DFT results

Compound, Space group, Theory, Average volume per atom [Å3/atom]
Li6Tl3In, P21/m, r²SCAN, 19.4
Ca5Mg3, I4/mcm, r²SCAN, 35.5